Simulation summary

When a Ta-for-Hf substitution next to interstitial H in monoclinic hafnium oxide (total magnetization (μB): 0 for q = +2, 1 for q = +1, metastable minimum for q = +1) is calculated with DD-r²SCAN (remark: one charge is never the lowest (negative U); the pair isn't bound at some charges; from an extrapolated curve; such barriers missed their lab check, and real ones can be far lower), the classical capture barrier from the configuration-coordinate curves (electron capture at charge +2) is 0.25 eV. We ran harmonic transition-state theory on rev-vdW-DF2 on the reaction Si2Cl6* → 2 SiCl3* on Ni/Si-terminated NiSi(111) precovered with 6.9 CO per nm² (cell cross-section 1.16 nm^2) (remark: this method missed its lab check on clean surfaces' barriers; the surface itself rearranges; only an estimate, as no saddle converged; may be too fast, as any rise to the separated fragments isn't counted) and found that its log10 of the forward rate constant in s⁻¹ (200 °C) is -14.8, its log10 of the forward rate constant in s⁻¹ (300 °C) is -10.1, its log10 of the forward rate constant in s⁻¹ (400 °C) is -6.8 and its log10 of the reaction probability per collision from the gas (300 °C, if the layer doesn't block it) is -22.5. When a C atom (in C6H18ClGaSbSi2; bonded to 3 H and Si; one of 6 alike) of the adsorbed product of the step O-GaCl2* + Sb(SiMe3)3 → O-GaCl(Sb(SiMe3)2)* + SiMe3Cl (earlier: GaCl3 monomer binds at O-H and loses Cl as HCl) on low-cristobalite SiO2 (101) facet terminated by single silanols at 4.9/nm² (0.61 nm⁻² coverage) is calculated with r²SCAN ΔSCF on r²SCAN+rVV10 geometries (remark: not checked against measurements; the product may have lower forms), the initial-state part of the C 1s shift (relative to C bonded to 3 H and Si in gaseous Sb(SiMe3)3) is 0.50 eV. We ran HSE06 at r²SCAN's lattice on a P-for-Si substitution in sinoite (disilicon dinitride oxide) (charge -1, C1 symmetry, local vibrational mode: the only one, mostly of atoms other than the defect's P, in a phonon gap) (remark: its lab check passed, but had no case like this) and found that its harmonic wavenumber is 837 cm-1.